Compound & Space group & System & Functional & Remark & Result \\
\hline
wurtzite AlN & P63mc & Ca on Al's site next to a vacancy of N & HSE06 & - & binding energy for Ca_Al^{0} + V_N^{2+} -> (Ca_Al–V_N)^{2+} (positive means attraction) 2.98 eV; binding energy for Ca_Al^{0} + V_N^{1+} -> (Ca_Al–V_N)^{1+} (positive means attraction) 2.39 eV; binding energy for Ca_Al^{1-} + V_N^{1+} -> (Ca_Al–V_N)^{0} (positive means attraction) 1.65 eV; binding energy for Ca_Al^{1-} + V_N^{0} -> (Ca_Al–V_N)^{1-} (positive means attraction) 1.28 eV; binding energy for Ca_Al^{1-} + V_N^{1-} -> (Ca_Al–V_N)^{2-} (positive means attraction) 0.83 eV \\
filled skutterudite LaRu4P12 & - & (100) slab, LaP4-terminated, with 4 P beneath & r2SCAN & - & work function 4.40 eV \\
alpha-quartz SiO2 & No. 154 & point defect O_i & HSE06 & - & total magnetic moment in charge state +1 1 μ_B; total magnetic moment in charge state 0 0 μ_B; total magnetic moment in charge state -1 1 μ_B; total magnetic moment in charge state -2 0 μ_B \\
cubic NaPrTe2 & No. 227 & point defect Zr_Pr, in the growth environment that most promotes this defect & r2SCAN+rVV10 with HSE06 band edges & further charges may be stable & formation energy in the +1 charge state with the Fermi level at the valence band maximum -0.94 eV; formation energy in the 0 charge state with the Fermi level at the valence band maximum 0.42 eV; formation energy in the -1 charge state with the Fermi level at the valence band maximum 2.27 eV \\